Simulation summary

1. clean (010) face of orthorhombic NiSi (Pnma, shortest axis b), Cl atom (in Cl4W; bonded to W; one of 2 alike) of reacted WCl6 (split into Cl4W (on Ni and Si) and 2 × Cl (on Si)), θ = 0.89 nm⁻²: RPBE ΔSCF on r²SCAN+rVV10 geometries (remark: not checked against measurements; the thin slab distorts; the surface is metastable, as it has a lower form; other products may be lower) Cl 2p3/2 XPS chemical shift referenced to Cl bonded to W in the free WCl6 molecule after addition of the adsorbate-free surface's work function -2.99 eV
2. bare alpha-Al2O3 (0001), Cl atom (bonded to Hf, and to Al of the surface; Cl-Hf 2.56 Å, Cl-surface Al 2.29 Å) of intact adsorbed HfCl4, θ = 0.73 nm⁻²: r²SCAN ΔSCF on r²SCAN+rVV10 geometries (remark: not checked against measurements; at best metastable, as a reacted form is lower) Cl 2p3/2 BE shift (reference: Cl attached to Hf in HfCl4 vapor) -0.98 eV, initial-state term of ΔEB(Cl 2p3/2) relative to Cl attached to Hf in HfCl4 gas -0.14 eV, final-state relaxation contribution to the Cl 2p3/2 chemical shift from chlorine bonded to hafnium in the free HfCl4 molecule -0.84 eV
3. fluorinated monoclinic HfO2(-111) surface (18.3 F/nm²), Cl atom (bonded to Mo; one of 2 alike) of intact adsorbed MoO2Cl2, θ = 0.76 nm⁻²: r²SCAN ΔSCF on r²SCAN+rVV10 geometries (remark: not checked against measurements; the surface is metastable, as it has a lower form; a bond of the surface opens) Cl 2p3/2 BE shift (reference: Cl attached to Mo in MoO2Cl2 vapor) -0.44 eV, initial-state term of ΔEB(Cl 2p3/2) relative to Cl attached to Mo in MoO2Cl2 gas 0.79 eV, final-state relaxation contribution to the Cl 2p3/2 chemical shift from chlorine bonded to molybdenum in the free MoO2Cl2 molecule -1.23 eV
4. bare, unpassivated amorphous InGaZnO4, Cl atom (bonded to Hf, and to In of the surface) of intact adsorbed HfCl4, θ = 0.86 nm⁻²: HSE06 ΔSCF on r²SCAN+rVV10 geometries (remark: not checked against measurements; one small patch, and a learned potential made the glass) Cl 2p3/2 BE shift (reference: Cl attached to Hf in HfCl4 vapor) -1.25 eV
5. bare RuAl(110), Cl atom (bonded to Sn, and to Ru of the surface; Cl-Sn 2.73 Å, Cl-surface Ru 2.48 Å) of intact adsorbed SnCl4, coverage 1.00 per nm²: RPBE ΔSCF on r²SCAN+rVV10 geometries (remark: not checked against measurements; partly dissociated, with a bond stretched by over 18%; at best metastable, as a reacted form is lower) Cl 2p3/2 XPS chemical shift referenced to Cl bonded to Sn in the free SnCl4 molecule after addition of the adsorbate-free surface's work function -3.61 eV
6. bare TiO2 anatase (101) surface, Cl atom (bonded to Ti of the surface; one of 2 alike) of the adsorbed product of the step HfCl3* → HfCl2* + Cl* (earlier: HfCl4 dissociates at its bond to Cl), θ = 0.86 nm⁻²: HSE06 ΔSCF on r²SCAN+rVV10 geometries (remark: not checked against measurements; the product may have lower forms) Cl 2p3/2 BE shift (reference: Cl attached to Hf in HfCl4 vapor) -3.08 eV
7. amorphous SiO2 with 4.1 F per nm², Cl atom (bonded to Si of the surface) of reacted MoOCl4 (split into Cl3MoO (on O) and Cl (on Si)), coverage 0.69 per nm²: PBEsol ΔSCF on r²SCAN+rVV10 geometries (remark: not checked against measurements; one small patch, and a learned potential made the glass; the surface is metastable, as it has a lower form; other products may be lower) Cl 2p3/2 BE shift (reference: Cl attached to Mo in MoOCl4 vapor) 0.15 eV
8. Mo(110) (clean surface), Cl atom (bonded to 3 Mo of the surface; one of 3 alike) of reacted Si(nPr)Cl3 (split into C3H7Si (on Mo) and 3 × Cl (on Mo)), θ = 0.89 nm⁻²: PBEsol ΔSCF on r²SCAN+rVV10 geometries (remark: not checked against measurements; other products may be lower) core-level Cl 2p3/2 binding-energy shift (relative to Cl bonded to Si in gaseous Si(nPr)Cl3, after adding the adsorbate-free surface's work function) -2.05 eV
9. Ru(0001) (clean surface), Cl atom (in Cl2Si; bonded to Si) of reacted SiH2Cl2 (split into Cl2Si (on Ru) and 2 × H (on Ru)), θ = 0.99 nm⁻²: r²SCAN ΔSCF on r²SCAN+rVV10 geometries (remark: not checked against measurements; other products may be lower) Cl 2p3/2 XPS chemical shift referenced to Cl bonded to Si in the free SiH2Cl2 molecule after addition of the adsorbate-free surface's work function -2.50 eV, initial-state component of the Cl 2p3/2 binding energy shift with respect to Cl bound to Si in gaseous SiH2Cl2, vacuum-referenced by adding the adsorbate-free surface's work function 0.05 eV, final-state relaxation contribution to the Cl 2p3/2 chemical shift from chlorine bonded to silicon in the free SiH2Cl2 molecule, vacuum-referenced by adding the adsorbate-free surface's work function -2.55 eV
10. Si-terminated bare CoSi2(111) surface (outermost trilayer Si-Co-Si), Cl atom (in Cl2Si; bonded to Si; one of 2 alike) of reacted SiCl4 (split into Cl2Si (on Co) and 2 × Cl (on Co and Si)), θ = 0.91 nm⁻²: r²SCAN ΔSCF on r²SCAN+rVV10 geometries (remark: not checked against measurements; other products may be lower) Cl 2p3/2 XPS chemical shift referenced to Cl bonded to Si in the free SiCl4 molecule after addition of the adsorbate-free surface's work function -2.21 eV, initial-state component of the Cl 2p3/2 binding energy shift with respect to Cl bound to Si in gaseous SiCl4, vacuum-referenced by adding the adsorbate-free surface's work function 0.19 eV, final-state relaxation contribution to the Cl 2p3/2 chemical shift from chlorine bonded to silicon in the free SiCl4 molecule, vacuum-referenced by adding the adsorbate-free surface's work function -2.40 eV
11. p(2×2) asymmetric-dimer reconstruction of clean Ge(100), Cl atom (bonded to Ge of the surface) of reacted SiH2Cl2 (split into ClH2Si (on Ge) and Cl (on Ge)), θ = 0.78 nm⁻²: HSE06 ΔSCF on r²SCAN+rVV10 geometries (remark: not checked against measurements; other products may be lower) Cl 2p3/2 BE shift (reference: Cl attached to Si in SiH2Cl2 vapor) -3.36 eV
12. bare, unpassivated (001) surface of the C54 polymorph of TiSi2, Cl atom (bonded to Si, and to Ti of the surface; one of 2 alike) of intact adsorbed SiCl4, θ = 0.64 nm⁻²: RPBE ΔSCF on r²SCAN+rVV10 geometries (remark: not checked against measurements; the thin slab distorts; the surface is metastable, as it has a lower form; at best metastable, as a reacted form is lower) Cl 2p3/2 XPS chemical shift referenced to Cl bonded to Si in the free SiCl4 molecule after addition of the adsorbate-free surface's work function -2.08 eV
13. Cu(111) (clean surface), Cl atom (in ClSi; bonded to Si) of reacted SiCl2 (split into ClSi (on Cu) and Cl (on Cu)), θ = 1.14 nm⁻²: PBEsol ΔSCF on r²SCAN+rVV10 geometries (remark: not checked against measurements; other products may be lower) Cl 2p3/2 XPS chemical shift referenced to Cl bonded to Si in the free SiCl2 molecule after addition of the adsorbate-free surface's work function -2.07 eV
14. bare W(110), Cl atom (bonded to 3 W of the surface) of the adsorbed product of the step HfCl4 → HfCl3* + Cl*, coverage 0.88 per nm²: r²SCAN ΔSCF on r²SCAN+rVV10 geometries (remark: not checked against measurements; the product may have lower forms) Cl 2p3/2 XPS chemical shift referenced to Cl bonded to Hf in the free HfCl4 molecule after addition of the adsorbate-free surface's work function -1.60 eV, initial-state component of the Cl 2p3/2 binding energy shift with respect to Cl bound to Hf in gaseous HfCl4, vacuum-referenced by adding the adsorbate-free surface's work function 1.41 eV, final-state relaxation contribution to the Cl 2p3/2 chemical shift from chlorine bonded to hafnium in the free HfCl4 molecule, vacuum-referenced by adding the adsorbate-free surface's work function -3.01 eV
15. bare Co(0001), Cl atom (bonded to Mo, and to 3 Co of the surface; one of 2 alike) of intact adsorbed MoCl5, coverage 1.19 per nm²: PBEsol ΔSCF on r²SCAN+rVV10 geometries (remark: not checked against measurements; at best metastable, as a reacted form is lower) Cl 2p3/2 XPS chemical shift referenced to Cl bonded to H in the free HCl molecule after addition of the adsorbate-free surface's work function -3.26 eV
16. GaAs(110) (clean surface), Cl atom (bonded to Hf, and to Ga of the surface; one of 2 alike) of intact adsorbed HfCl4, θ = 0.74 nm⁻²: HSE06 ΔSCF on r²SCAN+rVV10 geometries (remark: not checked against measurements) Cl 2p3/2 BE shift (reference: Cl attached to Hf in HfCl4 vapor) -2.18 eV
17. Rh(111) (clean surface), Cl atom (bonded to 3 Rh of the surface) of reacted ClF3 (split into Cl (on Rh) and 3 × F (on Rh)), θ = 1.01 nm⁻²: PBEsol ΔSCF on r²SCAN+rVV10 geometries (remark: not checked against measurements; other products may be lower) ΔEB(Cl 2p3/2) relative to Cl bound to 3 F in ClF3(g), with the adsorbate-free work function φ added to the Fermi-referenced EB -8.57 eV
18. Ir(111) (clean surface), Cl atom (in Cl2Si; bonded to Si, and to Ir of the surface) of reacted SiHCl3 (split into Cl2Si (on Ir), H (on Ir) and Cl (on Ir)), θ = 0.98 nm⁻²: RPBE ΔSCF on r²SCAN+rVV10 geometries (remark: not checked against measurements; other products may be lower) Cl 2p3/2 XPS chemical shift referenced to Cl bonded to Si in the free SiHCl3 molecule after addition of the adsorbate-free surface's work function -2.26 eV
19. Al(111) (clean surface), Cl atom (bonded to Al of the surface) of reacted SiCl4 (split into Cl3Si (on Al) and Cl (on Al)), θ = 0.91 nm⁻²: PBEsol ΔSCF on r²SCAN+rVV10 geometries (remark: not checked against measurements; other products may be lower) Cl 2p3/2 XPS chemical shift referenced to Cl bonded to Si in the free SiCl4 molecule after addition of the adsorbate-free surface's work function -4.45 eV
20. AlN(10-10) with one NH2 adsorbed at each top-layer Al site and one H at each top-layer N site, Cl atom (bonded to Hf; one of 4 alike) of intact adsorbed HfCl4, θ = 1.08 nm⁻²: r²SCAN ΔSCF on r²SCAN+rVV10 geometries (remark: not checked against measurements) Cl 2p3/2 BE shift (reference: Cl attached to Hf in HfCl4 vapor) -3.65 eV, initial-state term of ΔEB(Cl 2p3/2) relative to Cl attached to Hf in HfCl4 gas -2.64 eV, final-state relaxation contribution to the Cl 2p3/2 chemical shift from chlorine bonded to hafnium in the free HfCl4 molecule -1.01 eV
21. MgO(100) (clean surface), Cl atom (bonded to Al, and to Mg of the surface) of intact adsorbed AlMe2Cl, θ = 0.71 nm⁻²: PBEsol ΔSCF on r²SCAN+rVV10 geometries (remark: not checked against measurements) core-level Cl 2p3/2 binding-energy shift (relative to Cl bonded to Al in gaseous AlMe2Cl) -2.00 eV
22. amorphous Si3N4 surface with 4.3 NH2 and 4.3 NH groups per nm², Cl atom (bonded to Si; accepting an H bond from N; one of 2 alike) of intact adsorbed SiCl4, θ = 0.86 nm⁻²: PBEsol ΔSCF on r²SCAN+rVV10 geometries (remark: not checked against measurements; one small patch, and a learned potential made the glass; the surface is metastable, as it has a lower form; a bond of the surface opens) Cl 2p3/2 BE shift (reference: Cl attached to Si in SiCl4 vapor) -3.41 eV
23. fluorine-passivated Si(100)-2×1 surface with a single F on every dimer atom, Cl atom (bonded to Si of the surface) of reacted ZrCl4 (split into Cl3FZr (with F from the slab, on F) and Cl (on Si)), θ = 0.85 nm⁻²: PBEsol ΔSCF on r²SCAN+rVV10 geometries (remark: not checked against measurements; other products may be lower) Cl 2p3/2 BE shift (reference: Cl attached to Zr in ZrCl4 vapor) -0.99 eV
24. bare NiAl(110), Cl atom (bonded to Mo, and to Al of the surface; one of 4 alike) of intact adsorbed MoCl5, coverage 1.08 per nm²: PBEsol ΔSCF on r²SCAN+rVV10 geometries (remark: not checked against measurements; may be in another magnetic state) Cl 2p3/2 XPS chemical shift referenced to Cl bonded to H in the free HCl molecule after addition of the adsorbate-free surface's work function -4.34 eV